Be2SnGeP4 (#82) by vdW-DF2 -> hole conductivity effective mass (directional harmonic mean) 0.262 m0